Q: What does HSE06 ΔSCF on r2SCAN+rVV10 geometries give for an F atom (in F5Mo; bonded to Mo, and to Hf of the surface) of reacted MoF6 (split into F5Mo (on Hf and O) and F (on Hf)) on (001) facet of monoclinic-phase HfO2, fluorinated to 7.6 bridging F per nm² (adsorbate coverage of 0.95 per nm²) (remark: its lab check passed, but had no case like this; one of several forms of this termination; the surface is metastable, as it has a lower form; other products may be lower)?
A: The F 1s core-level binding energy (CLBE, from the surface's pre-adsorption vacuum level, aligned to one measured peak) is 691.76 eV.